Computed values

## NaAc2WO6 in R-3
r2SCAN+U results
net magnetic moment μ: 0.10 μB per atom

## Ti₃Ga₇ in C2/m
DFT-r2SCAN results
⟨V_Bader⟩(Ti): 11.3 Å³
⟨V_Bader⟩(Ga): 17.2 Å³

## La₅Ga₂Ge in I4/mcm
DFT-r2SCAN results
net magnetization: 0.019 T
DOS spin polarization at EF: -13 %

## AgSe4 in P21/c
r2SCAN+rVV10 results
first-neighbor distance r(Se–Se): 2.23 Å
NN Ag–Se separation: 2.63 Å

## Ag₂O₃ in Fdd2
DFT-HSE06 results
calculated minimum direct band gap: 1.96 eV
calculated Eg^SOC: 1.74 eV

## Hf₂InB in R3̄m
DFT-r2SCAN results
imaginary part of the dielectric constant due to interband transitions at 3 eV: 14
imaginary part of the dielectric constant due to interband transitions at 5 eV: 5.1

## Ta₄MnSi in P4/mcc
DFT-r2SCAN results
ΔHf: -0.27 eV atom⁻¹

## SrIn₄Ge₂ in Cmmm
DFT-r2SCAN results
average volume per atom: 26.2 Å³/atom

## Sr₂Ir₂O₇ in Fd3̄m
DFT-r2SCAN results
second-order elastic constant C11: 257 GPa
second-order elastic constant C12: 129 GPa
second-order elastic constant C44: 99.6 GPa

## TiIrIn in C2/m
DFT-r2SCAN results
NN Ti–Ir separation: 2.49 Å
NN Ir–In separation: 2.76 Å

## BeSnAsP in Cc
GW (G₀W₀@r2SCAN) results
calculated minimum direct band gap: 1.71 eV
quasi-particle pole strength at the valence band top: 0.78
quasiparticle renormalization factor Z at the CBM: 0.79
calculated Eg^SOC: 1.53 eV
calculated lowest direct energy gap with spin–orbit effects: 1.66 eV

## Tl₂AgCaCl₅ in Cmc2₁
r2SCAN+rVV10 results
DOS effective mass md* of the conduction band: 1.6 m_0
conduction band effective density of states Nc at room temperature: 5.3e+19 per cm³
energy distance from the lowest conduction band to the next: 0.53 eV
valence-band hole effective mass: 3.2 m_0
hole DOS effective mass: 6.1 m_0
hole effective density of states (Nv) at room temperature: 3.8e+20 per cm³

## CoPaUS₄ in P1̄
r2SCAN shifted to the HSE06 gap results
calculated absorption onset relative to the band gap: 0.00 eV
photon energy hν at the 10 per micron onset of direct absorption: 0.52 eV
α_direct at λ = 589 nm: 29 per μm
limiting efficiency of a 0.5-micrometre-thick solar cell based on the direct absorption spectrum: 9.8 %

## Ni9GaB8 in Cmcm
DFT-r2SCAN results
second-order elastic constant C44: 107 GPa
second-order elastic constant C55: 103 GPa
second-order elastic constant C66: 85.7 GPa

## Y₃Co₂Si₇ in Amm2
DFT-r2SCAN results
g(EF): 0.46 per eV per atom

## Au₃Sb₂Te₂ in P1̄
r2SCAN+rVV10 results
ρλ along the worst axis: 56.1 ×10⁻¹⁶ Ω m²

## MnAl₂ in Pnma
DFT-r2SCAN results
electric field gradient Vzz at Mn: -1.83 ×10²¹ V/m²
(Vxx − Vyy)/Vzz at the Mn site: 0.14
unsigned quadrupole coupling constant (QCC) of Mn: 14.6 MHz
highest nuclear quadrupole resonance frequency of manganese: 4.36 MHz

## SrCu₄Zn₉ in I4/mcm
DFT-r2SCAN results
reflectivity at 450 nm: 63 %
reflectivity at 550 nm: 61 %
reflectivity at 633 nm: 65 %
reflectivity at 650 nm: 67 %

## CuGe₂Te₄ in P4̄2m
r2SCAN+rVV10 results
⟨V_Bader⟩(Cu): 16.7 Å³
⟨V_Bader⟩(Ge): 22.3 Å³
⟨V_Bader⟩(Te): 36.1 Å³

## AsPS3 in Ima2
r2SCAN+rVV10 results
⟨V_Bader⟩(As): 24.1 Å³
⟨V_Bader⟩(P): 12.1 Å³
⟨V_Bader⟩(S): 31.7 Å³

## CsCeF₅ in P2₁/c
DFT-r2SCAN results
ΔHf: -3.79 eV atom⁻¹

## Ba₂Mg₄Ge₃Si in P4̄m2
DFT-r2SCAN results
Drude plasma energy ħΩ_p: 4.23 eV
RMS Fermi velocity: 8.76 ×10⁵ m/s
electrical resistivity times electron MFP: 27.3 ×10⁻¹⁶ Ω m²
lowest plasma frequency ωp: 0.57 eV
maximum plasma energy ħω_p: 5.16 eV
resistivity–mean free path product along the best axis: 18.5 ×10⁻¹⁶ Ω m²

## ScSeS in P-1
DFT-r2SCAN results
G: 32.5 GPa
Young modulus: 82.0 GPa
ν: 0.26
volumetric mass density: 4.02 g cm⁻³
hydrostatic bulk modulus: 55.2 GPa
elastic anisotropy (universal index): 0.94

## Li₂TlCrF₈ in Cmmm
r2SCAN+U results
effective electron mass in the a direction: 0.57 m_0
conduction-band effective mass along c: 0.86 m_0
electron mass parallel to the b-axis: 1.4 m_0

## C8H24FeGe4N2S10 in I-4
r2SCAN+rVV10 results
average volume per atom: 12.7 Å³/atom

## Mg₈AgIn₂ in P4/mmm
DFT-r2SCAN results
ρλ along the worst axis: 14.7 ×10⁻¹⁶ Ω m²

## CoRh₆Pt in C2/m
DFT-r2SCAN results
net magnetic moment μ: 0.00 μB per atom

## CuMg₁₄MnO₁₆ in P4/mmm
DFT-HSE06 results
largest sphere-integrated Mn moment magnitude: 4.00 μ_B
largest sphere-integrated Cu moment magnitude: 0.55 μ_B
largest sphere-integrated O moment magnitude: 0.11 μ_B

## TaZnGa in Amm2
DFT-r2SCAN results
average volume per atom: 14.8 Å³/atom

## TiPdPtZn in I4̄m2
DFT-r2SCAN results
imaginary part of the dielectric constant due to interband transitions at 3 eV: 18
imaginary part of the dielectric constant due to interband transitions at 5 eV: 8.8

## NiIr₃B₃ in R3̄
DFT-r2SCAN results
mean interband ε″ (800–2500 nm): 51

## TiRu4Al3 in I4/mmm
DFT-r2SCAN results
electric field gradient Vzz at Ti: -0.69 ×10²¹ V/m²
(Vxx − Vyy)/Vzz at the Ti site: 0.00
unsigned quadrupole coupling constant (QCC) of Ti: 4.15 MHz
highest nuclear quadrupole resonance frequency of titanium: 0.889 MHz
electric field gradient Vzz at Ru: 1.00 ×10²¹ V/m²
(Vxx − Vyy)/Vzz at the Ru site: 0.32